trigonal Br2 C1 Gd1 Y1 (P3m1) / r²SCAN+rVV10 / electron effective mass m*: 0.46 m₀